Sr3As2O8 (R-3m) was studied in r²SCAN+D3(BJ)-ATM, where its mean electronic dielectric constant ε∞ equals 3.167, its zero-frequency electronic refractive index (directional average) equals 1.780 and its optical anisotropy Δn (ne − no) equals 0.018.

Na2LiH2At (I4/mmm) was studied in DFT (r2SCAN), where its mean electronic dielectric constant ε∞ equals 3.754, its zero-frequency electronic refractive index (directional average) equals 1.938 and its optical anisotropy Δn (ne − no) equals -0.056.

ZnMg3SeTeS2 (Pmm2) was studied in DFT (r2SCAN), where its mean electronic dielectric constant ε∞ equals 4.720 and its zero-frequency electronic refractive index (directional average) equals 2.173.

Within DFT (r2SCAN), Li2MgCl4 (Cmmm) is found to have a mean electronic dielectric constant ε∞ of 2.738 and a zero-frequency electronic refractive index (directional average) of 1.655.

Within DFT (r2SCAN), MgZn2SSeTe (P1) is found to have a mean electronic dielectric constant ε∞ of 5.784 and a zero-frequency electronic refractive index (directional average) of 2.405.

Within DFT (r2SCAN), titanite-type CaGe2O5 (C2/c) is found to have a mean electronic dielectric constant ε∞ of 3.536 and a zero-frequency electronic refractive index (directional average) of 1.880.

Within DFT (PBEsol), AuAlS2 (C2/c) (under biaxial strain of +1.5% in the (001) plane) (remark: doubtful) is found to have a mean electronic dielectric constant ε∞ of 9.173 and a zero-frequency electronic refractive index (directional average) of 3.029.

Within DFT-LDA, BaSrAl2Ga2O8 (P-3) (under biaxial strain of +1% in the (0001) plane) is found to have a mean electronic dielectric constant ε∞ of 3.287, a zero-frequency electronic refractive index (directional average) of 1.813 and an optical anisotropy Δn (ne − no) of -0.054.

Within DFT (r2SCAN), BaSrLuBiO6 (F-43m) is found to have a mean electronic dielectric constant ε∞ of 4.407, a zero-frequency electronic refractive index (directional average) of 2.099 and an optical anisotropy Δn (ne − no) of 0.000.

Within DFT (r2SCAN), Tl2CdZnF6 (P4/mmm) (-1.2% biaxial strain in the (001) plane) is found to have a mean electronic dielectric constant ε∞ of 3.165, a zero-frequency electronic refractive index (directional average) of 1.779 and an optical anisotropy Δn (ne − no) of -0.003.

BaPbWO6 (P312) was studied in AM05, where its mean electronic dielectric constant ε∞ equals 4.910 and its zero-frequency electronic refractive index (directional average) equals 2.216.

YInW2O8 (P-3m1) was studied in DFT (PBEsol), where its mean electronic dielectric constant ε∞ equals 3.424, its zero-frequency electronic refractive index (directional average) equals 1.850 and its optical anisotropy Δn (ne − no) equals -0.086.

Ca2PoTe (P4/mmm) was studied in DFT (PBEsol) (remark: doubtful), where its mean electronic dielectric constant ε∞ equals 7.386 and its zero-frequency electronic refractive index (directional average) equals 2.718.

Mo3WO12 (P1) (+3% (001) biaxial strain, out-of-plane dimension fixed) was studied in DFT (r2SCAN), where its mean electronic dielectric constant ε∞ equals 5.092 and its zero-frequency electronic refractive index (directional average) equals 2.256.

Ba2SrPbS4 (P2/m) was studied in DFT (PBEsol), where its mean electronic dielectric constant ε∞ equals 6.188 and its zero-frequency electronic refractive index (directional average) equals 2.487.

Within DFT (PBEsol), Cd4SnSiO8 (P2/m) (remark: doubtful) is found to have a mean electronic dielectric constant ε∞ of 5.284 and a zero-frequency electronic refractive index (directional average) of 2.299.